Computed values

* Sc3Fe8Ga (space group R3m): PBEsol elastic stiffness c13 102.4 GPa, elastic stiffness c33 286.3 GPa, elastic stiffness c44 70.26 GPa, largest on-site spin moment 1.745 Bohr magnetons, Hill-averaged Poisson ratio 0.297
* orthorhombic As1 La4 Te3 (space group Cmmm), bromine substituting for tellurium (site 2 of 2), substituted fraction x = 1/12: r²SCAN density of states within about 0.4 eV of the Fermi energy 0.543 states/eV per atom
* monoclinic O6 Pt2 Sn1 (space group C2/m), 2D sheet, 2 ML: HISS+SOC computed minimum direct band gap 4.634 eV, hole eff. mass (directional harmonic avg.) 2.360 m_0
* monoclinic Mn1 Ni5 Pt6(001) surface (space group P2/m), 19.4 Å thick layer: PBEsol E_surf 1.97 J/m^2
* monoclinic In3 La2 Rh2 (space group C2/m), gallium substituting for indium (next to 2 In, 6 La and 4 Rh), 8.33% Ga-doped: HISS density of states within about 0.4 eV of the Fermi energy 0.489 states/eV per atom
* Cs2SnHg2Te4 (space group C2/m), (010) surface, 7.0 Å film: HSE06 ionisation energy 4.00 eV
* tetragonal Mg5 S1 Te4 (space group I-4m2): SCAN me* 0.25 m_0
* U2PN2 (space group P-3m1), (11-20) surface, 7.5 Å film: PBEsol average nearest-neighbor distance 2.262 Å, slab thickness between the outermost nuclei 5.590 Å, smallest interatomic separation 2.118 Å
* tetragonal Cr1 Rh4 Ti5 (space group P4/mmm): PBEsol+DMFT largest long-lived d-shell local moment in the paramagnetic state 0.292 Bohr magnetons, maximum short-time (τ = 0) d-shell moment 1.955 Bohr magnetons, quasiparticle mass enhancement 1.206
* orthorhombic Sb4 Se1 Te5 (space group Imm2): PBEsol cell volume per atom 29.7 A^3/atom
* tetragonal Al1 Ca1 Cu2 S4 (space group I-42m), neutral aluminum vacancy, 32 atoms/cell: r²SCAN avg. 1NN radial relaxation around the defect (+ outward, − inward) -0.027 Å, greatest distance moved by any host atom 0.207 Å
* monoclinic N3 Sc2 Y1(100) surface (space group P21/m), 16.9 Å thick layer: r²SCAN computed minimum direct band gap 0.578 eV
* YO (space group R-3m), neutral Y vacancy (6-fold site), 28-atom cell, Y-rich: r²SCAN energy of formation 5.70 eV
* tetragonal Ge1 Ni1 Pd1 (space group P4/nmm): HSE06 computed bandgap 0.00 eV
* tetragonal Mo3 Ta2 (space group P4/mmm): PBEsol density of states within about 0.2 eV of the Fermi energy 0.542 states/eV per atom, Hill-averaged shear modulus GH 103.1 GPa, VRH Young's modulus 272.4 GPa, elastic stiffness c11 443.0 GPa, elastic stiffness c12 153.2 GPa, elastic stiffness c13 164.7 GPa
* tetragonal Ga3 Ni2 Ru1(110) surface (space group P4/mmm), 8.5 Å thick layer: BEEF-vdW electron work function 4.92 eV
* monoclinic Cd1 Hg1 S3 Zn1 (space group Cc): LDA (remark: doubtful: it includes the strain energy of another functional's geometry) heat of formation -0.61 eV atom⁻¹
* monoclinic Pd1 Sb4 Si2 Ti8 (space group C2), neutral argon at an interstitial site, 30-site supercell, all Δμ = 0 relative to the elemental phases: HSE06 (remark: doubtful: it includes the strain energy of another functional's geometry) energy of formation 5.25 eV
* NaGaCl4 (space group P212121): HSE06 computed widest band gap in the vicinity of the Fermi level 5.929 eV, computed HOMO-LUMO gap 5.929 eV
* Mg2Rh (space group I4/mmm): rVV10 density of states within about 0.2 eV of the Fermi energy 0.327 states/eV per atom, average Fermi velocity 7.293 10⁵ m/s
* SnGeSeTe (space group P3m1), neutral Ge interstitial, 48-atom cell: HISS computed HOMO-LUMO gap 0.000 eV
* L12 NbRu3, arsenic substituting for ruthenium, substituted fraction x = 1/24: PBEsol lattice parameter a 3.853 Å, ⟨d⟩ from the doped site to its 12 NNs 2.760 Å, relative variation of the volume per atom 0.138 %
* orthorhombic Ba2 Cu1 Ga7 (space group Cmm2), indium substituting for gallium (site 2 of 5), substituted fraction x = 1/21: r²SCAN lattice parameter a 6.371 Å, cell parameter along the b axis 6.386 Å, length of lattice vector c 10.89 Å, ⟨d⟩ from the doped site to its 5 NNs 2.818 Å, relative variation of the volume per atom 1.520 %
* trigonal I1 Sc1 Te1 (space group P3m1): HSE06+D3(BJ) computed widest band gap in the vicinity of the Fermi level 2.108 eV, computed HOMO-LUMO gap 2.108 eV
* tetragonal Al1 Co1 Ir1 Ta1 (space group P4mm), neutral cobalt on the tantalum site, 32 atoms/cell: HISS density of states within about 0.4 eV of the Fermi energy 0.285 states/eV per atom
* tetragonal Fe2 Rh1 Zr3(101) surface (space group P4/mmm), 12.0 Å thick layer: vdW-DF-cx density of states within about 0.2 eV of the Fermi energy 0.915 states/eV per atom, spin polarization P close to the Fermi level -0.67 %, largest on-site spin moment 2.558 Bohr magnetons
* rhombohedral Ag1 Ba4 Li3 Pd4 Zn4 (space group R3m): AM05 cell volume per atom 23.8 A^3/atom
* rhombohedral Al1 As1 In1 Sb1 (space group R3m): HSE06 computed widest band gap in the vicinity of the Fermi level 0.728 eV, computed HOMO-LUMO gap 0.728 eV
* monoclinic Ga1 In2 N5 Sc2(110) surface (space group C2/m), 12.1 Å thick layer: HISS EA 3.00 eV
* AuAg5Zn6 (space group C2/m), (100) surface, 6.8 Å film: r²SCAN (remark: doubtful: the k-mesh, or the interpolation on it, may be too coarse) electron work function 4.62 eV
* Mn1 Ru2 Ta3, slab cut parallel to the (110) plane, thickness ≈ 9 Å, Ti substituted for the outermost Mn: HSE06 (remark: doubtful) density of states within about 0.2 eV of the Fermi energy 0.453 states/eV per atom
* orthorhombic Co1 Fe1 Ni3 (space group Cmcm): PBEsol lowest optical phonon frequency at Γ (imaginary shown as negative) 138.8 1/cm